Computed values

| Crystal | Case | Functional | Remark | Result |
|---|---|---|---|---|
| a-SiO2 (4.1 OH/nm²) | reaction C4H7O2* + H2 → nPrCOOH + H* at a full inhibitor layer of butanoic acid (bound by nPrCOOH + OH* → C4H7O2* + H2O; 3.4 per nm²), at a gas pressure of 10 Pa, in a 1.45 nm² simulation cell | transition-state theory on ωB97M-V//r2SCAN+rVV10 | r2SCAN+rVV10 missed its lab check on layers' densities and losses; a lower path may exist; one patch of a glass that a learned potential made; the loss may only thin the layer; the saddle covers only part of the step; the slab has a lower form | log10 of the site-normalised net rate (s⁻¹) at 150 °C, parallel reactions not considered -17.5; log10 of the site-normalised net rate (s⁻¹) at 250 °C, parallel reactions not considered -13.8; log10 of the site-normalised net rate (s⁻¹) at 350 °C, parallel reactions not considered -11.2; log10 of the site-normalised net rate (s⁻¹) at 450 °C, parallel reactions not considered -9.4 |
| aminated monoclinic HfO2(001) surface with 3.8 NH2 and 3.8 OH groups per nm² (all in bridging sites) | reaction N-H* + HfCl4 → N-HfCl3* + HCl at a full inhibitor layer of aniline (bound by aniline + NH2* → C6H6N* + NH3; 3.8 per nm²), less one molecule per cell,, at a gas pressure of 10 Pa, in a 1.06 nm² simulation cell | transition-state theory on rev-vdW-DF2//r2SCAN+rVV10 | not checked against measurements; the slab has a lower form; with estimated vibrations | log10 of the site-normalised net rate (s⁻¹) at 150 °C, parallel reactions not considered -3.0; log10 of the site-normalised net rate (s⁻¹) at 250 °C, parallel reactions not considered -0.1; log10 of the site-normalised net rate (s⁻¹) at 350 °C, parallel reactions not considered 0.0 |
| pristine (100) surface of TiN | reaction [C7H8N]* + Ru(EtCp)2 → EtCp* + [C7H8N]Ru(EtCp) (Ru(EtCp)2 = bis(ethylcyclopentadienyl)ruthenium) at a full inhibitor layer of p-toluidine (bound by toluidine → C7H8N* + ½ H2; 5.6 per nm²), less one molecule per cell,, at a gas pressure of 10 Pa, in a 1.78 nm² simulation cell | transition-state theory on rev-vdW-DF2//r2SCAN+rVV10 | not checked against measurements; a surface atom is drawn up, over an unknown barrier; an inhibitor lifts off the surface, over an unknown barrier; from a constrained structure, not a true saddle; its electronic state is in doubt; the final products' energy is unknown; with estimated vibrations | log10 of the site-normalised net rate (s⁻¹) at 150 °C, parallel reactions not considered -78.7; log10 of the site-normalised net rate (s⁻¹) at 250 °C, parallel reactions not considered -63.8; log10 of the site-normalised net rate (s⁻¹) at 350 °C, parallel reactions not considered -53.7 |
| W(110) (clean surface) | reaction C8H20NSi* → CH2* + C7H18NSi* at a full inhibitor layer of (tert-butyl)(dimethylamino)dimethylsilane (bound by SiMe2(tBu)(NMe2) → SiC8H20N* + ½ H2; 2.0 per nm²), simulation cell cross-section 1.48 nm² | transition-state theory on optB88-vdW//r2SCAN+rVV10 | r2SCAN+rVV10 missed its lab check on layers' densities and losses; faster ways of decomposing weren't searched; the product can fall back, so it assumes a further step that takes 1 s; the products may lie far above their lowest places; with estimated vibrations | log10 of the site-normalised net rate (s⁻¹) at 150 °C, parallel reactions not considered -1.3; log10 of the site-normalised net rate (s⁻¹) at 250 °C, parallel reactions not considered -1.2; log10 of the site-normalised net rate (s⁻¹) at 350 °C, parallel reactions not considered -1.0; log10 of the site-normalised net rate (s⁻¹) at 450 °C, parallel reactions not considered -1.0 |